| Compound | Theory | E − E_initial [eV] |
|---|---|---|
| Si: silicon with 4 O added and 1 Si removed, structure 296c7c | PBEsol | -0.55 |
| HfO2: polar orthorhombic HfO2 with 1 C and 1 La added, and 1 Hf and 2 O removed, in charge state +1, structure 189c47 | PBEsol | -0.23 |
| SiO2: α-quartz with 2 N, 1 P and 1 H added, and 1 O and 1 Si removed, in charge state +1, structure 99fa56 | PBEsol | -1.58 |
| Al2O3: α-Al2O3 with 1 Mg and 2 H added, and 1 Al removed, in charge state +1, structure b35b2f | PBEsol | -0.16 |
| Ge: germanium with 2 C and 1 P added, and 4 Ge removed, in charge state +1, structure 2f3612 | PBEsol | 0.68 |
| model 774544 of the copper (111) surface with an extra 1 Cl, 2 O and 1 H | PBEsol | -0.78 |
| SiC: 4H-SiC with 3 Cl and 1 Si added, in charge state +2, structure 55e6db | PBEsol | -3.19 |
| MoSe2: monolayer MoSe2 with 1 F, 1 Mo and 1 O added, and 1 Se removed, structure 80d7d1 | PBEsol | -5.99 |